First-principles data

Crystal  Space group  Functional  Remark  ΔH_mix relative to HfTaMn2 (Fm-3m) and HfTaRu2 (Fm-3m) [meV atom⁻¹]
Ru7MnTa4Hf4  P-43m  HSE06  doubtful: it includes the strain energy of another functional's geometry  -46.97